With r²SCAN+rVV10 with HSE06 band edges, we obtain for 1L-HfSSe/1L-PtSeTe (remark: unreliable, as it has next to no gap) a conduction band discontinuity ΔE_c (positive if higher in the top layer) of -0.964 eV. With r²SCAN+rVV10, we obtain for Ba4Bi2O in I4mm a density ρ of 6.28 g/cm3, an energy relative to the most stable decomposition products of -60 meV atom⁻¹ and a cohesive energy of 4.12 eV/atom. With r2SCAN meta-GGA, we obtain for amorphous SiO2/HfO2 with an oxide layer of 75% Al and 25% Mg (remark: a learned potential made the glass) a threshold voltage shift of 0.029 V, an additional thickness of 1.82 Å and an energy difference ΔE per cation relative to the parent oxide crystal of 0.307 eV. Calculations on a CrN(100) (Fm-3m)/CaSe(100) (Fm-3m) stack with r²SCAN+rVV10 with HSE06 band edges yield a valence band discontinuity ΔE_v (positive if higher in the film) of 0.494 eV and a conduction band discontinuity ΔE_c (positive if higher in the film) of -0.734 eV. With r²SCAN+rVV10, we obtain for LaGa2(10-12) (P6/mmm)/NbN(100) (Fm-3m) an interfacial work of separation of 1.74 J m⁻², a d_min (film–substrate) of 2.12 Å and a contact potential difference (CPD) of 0.792 eV. Calculations on CuTe(001) (Pmmn)/MgSe(100) (Fm-3m) with r²SCAN+rVV10 (remark: this method failed a lab check: work of separation) yield an interfacial work of separation of 0.276 J m⁻². With r²SCAN+rVV10, we obtain for NbPd3(112) (I4/mmm)/AlN(11-20) (P63mc) a d_min (film–substrate) of 2.01 Å and a dipole-induced potential shift at the interface of 0.900 eV. With r²SCAN+rVV10, we obtain for Al(100) (Fm-3m)/KrF2(112) (I4/mmm) a d_min (film–substrate) of 1.81 Å and a dipole-induced potential shift at the interface of -1.62 eV. Calculations on Fm-3m VN(100) on Fm-3m Co2MnGa(100) with r²SCAN+rVV10 yield an interfacial work of separation of 5.00 J m⁻², a d_min (film–substrate) of 1.88 Å and a contact potential difference (CPD) of -0.507 eV. With r²SCAN+rVV10, we obtain for TiSe(10-10) (P63/mmc)/HfSiO4(101) (I41/amd) (remark: this method failed a lab check: work of separation) an interfacial work of separation of 0.537 J m⁻². Calculations on PdSi(101) (Pnma)/Lu2SiO5(20-1) (C2/c) with r²SCAN+rVV10 yield a d_min (film–substrate) of 1.69 Å and a dipole-induced potential shift at the interface of 1.20 eV. Calculations on Fm-3m Au(110) on R-3m SrZrN2(10-14) with r²SCAN+rVV10 yield a d_min (film–substrate) of 2.11 Å and a dipole-induced potential shift at the interface of 2.15 eV. With r²SCAN+rVV10, we obtain for a film of Cr(110) on Ta2C(0001) an interfacial work of separation of 5.35 J m⁻², a work of adhesion W_ad (at most 2γ_metal) of 5.35 J m⁻² and an interfacial distance of 2.31 Å. Calculations on Mo3Ta in contact with amorphous Al2O3 with r2SCAN meta-GGA (remark: a learned potential made the glass; this method failed a lab check: effective work function on HfO₂) yield a metal gate effective work function of 3.95 eV. Calculations on IrO2(101) (P42/mnm)/Al2O3(100) (C2/m) with r²SCAN+rVV10 yield a d_min (film–substrate) of 1.81 Å and a dipole-induced potential shift at the interface of 0.684 eV. Calculations on NiVTe2 in P-3m1 with r2SCAN meta-GGA yield a shear modulus of elasticity of 30 GPa and a modulus of elasticity in tension of 77 GPa. Calculations on 1L-LaOI/1L-In2Se3-oct with HSE06 with r²SCAN's spin-orbit shift yield a calculated band gap of the bottom layer of 1.50 eV and a calculated band gap of the top layer of 4.50 eV. Calculations on TlInS2(0001) (P63/mmc)/SrTiO3(100) (Pm-3m) with r²SCAN+rVV10 yield an interfacial work of separation of 0.239 J m⁻², a d_min (film–substrate) of 3.07 Å and a dipole-induced potential shift at the interface of 0.361 eV. With r²SCAN+rVV10 with HSE06 band edges, we obtain for PbBi2Te4 on ZrSe2 a conduction band discontinuity ΔE_c (positive if higher in the top layer) of -0.136 eV. Calculations on Co3Si in Fm-3m with r2SCAN meta-GGA yield a cell volume per atom of 10.6 A^3/atom. With r²SCAN+rVV10 with HSE06 band edges, we obtain for a CsS(010) (Immm)/ZrSe2(0001) (P-3m1) stack a valence band discontinuity ΔE_v (positive if higher in the film) of 0.285 eV and a conduction band discontinuity ΔE_c (positive if higher in the film) of 2.14 eV. Calculations on Fdd2 Y3Ge5(011) on Fd-3m ZnAl2O4(100) with r²SCAN+rVV10 yield a d_min (film–substrate) of 2.01 Å. With r²SCAN+rVV10 with HSE06 band edges, we obtain for SnS2 on BiOBr a conduction band discontinuity ΔE_c (positive if higher in the top layer) of -0.0693 eV. With r²SCAN+rVV10, we obtain for Si(110) (Fd-3m)/ZnSe(100) (F-43m), lattice match 2 an interfacial work of separation of 1.59 J m⁻², a d_min (film–substrate) of 2.31 Å and a dipole-induced potential shift at the interface of -0.807 eV.